compound & space group & case & functional & near-Fermi-level density of states (DOS, window half-width ≈ 0.4 eV) [states/eV per atom] \\
\hline
Ga2 Ir2 La1 & I4/mmm & substitutional tin impurity at the gallium site (Sn$_\text{Ga}$), 1 in 10 & HSE06 & 0.362 \\